Calculated properties

The reaction AlMe3 → AlMe2* + Me* (dissociative adsorption) on InP(110) surface, no adsorbates or surface termination groups (lateral cell area of 1.47 nm²) was studied in r²SCAN+rVV10, where its d(Al-P) of the new bond, product equals 2.32 angstrom and its d(C-In) of the new bond, product equals 2.17 angstrom.